Q: What does LDA on rescaled PBEsol geometries give for the close-packed step with a triangular microfacet (type B) between (111) terraces of CoSi2 (fluorite-type, no reconstruction, one-trilayer-high step from the (553) vicinal surface, 14.1 Å wide terraces with full Si-Co-Si termination, edge termination ranked third in stability by PBEsol at the midpoint of the chemical potential range, minimum coordination number 4 (on Co), Si-deficient by 1 atom per period with respect to the crystal and its terraces) (remark: the same calculation in r2SCAN+rVV10 missed its lab check)?
A: The step formation energy per period at chemical potentials midway between the elemental limits is 1664 meV, the ledge energy per unit length at the centre of the chemical potential window set by the pure elements is 445.2 meV/Å, the ledge energy per edge period in equilibrium with a pure cobalt reservoir is 1203 meV and the ledge energy per edge period in equilibrium with a pure silicon reservoir is 2126 meV.

Q: What does PBEsol on HSE06 geometries give for a vacancy of O next to a vacancy of O in HfSiO4 (space group I41/amd) (charge +1, spin 1/2, about C2v symmetry, nucleus: O with 1 Si at 1.63 Å and 2 Hf at 2.03 to 2.28 Å, 5.48 Å from the atom with the most spin, mean of 2 alike)?
A: The isotropic ¹⁷O hyperfine constant A_iso is -7.23 MHz, the oxygen-17 anisotropic hyperfine constant b, defined by A∥ = a + 2b is -0.57 MHz, the ¹⁷O quadrupolar coupling constant C_Q is -2.84 MHz and the N↑ − N↓ in the atom's Voronoi cell is 0.004 electrons.

Task: estimate the rev-vdW-DF2 result for the reaction Hf(N(CH3)2)2(NH2)* → Hf(N(CH3)2)(NH2)* + N(CH3)2* on Hf/N-terminated HfN(100) (remark: the program warned about an electronic state).
Answer: Hf-N bond length in the transition state (breaking bond) 3.44 Å, TS imaginary mode frequency with a frozen slab (absolute value) 127 cm-1, net Bader charge of the adsorbate at the transition state -0.86 e and zero-point vibrational energy correction to the forward reaction barrier -0.05 eV

Task: estimate the ωB97M-V//ωB97X-D3(BJ) result for an intermediate of the gas-phase ligand exchange Pt(acac)2 + SiH2Cl2 → Pt(acac)Cl + SiH2ClOC(CH3)(CHC(CH3)(O)) (singlet, with both the old and the new bonds; acac: acetylacetonate) (remark: not checked against measurements).
Answer: enthalpy change from the free reactants at 298 K 35.3 kJ/mol